With r2SCAN, we obtain for a substitutional Au impurity at the Ta site (AuTa) in NTa (P-62m) (energetically preferred site among the inequivalent ones) a Bader charge of Au of -0.09 e, a magnetic moment of Au of 0 μB, a relaxation volume of 3.1 Å³ and a shortest Au-N distance of 2.04 Å.
With r2SCAN, we obtain for substitutional Au (AuRe) in Re (P6_3/mmc) a Bader charge of Au of -0.78 e, a magnetic moment of Au of 0 μB, a relaxation volume of 1.3 Å³ and a shortest Au-Re distance of 2.76 Å.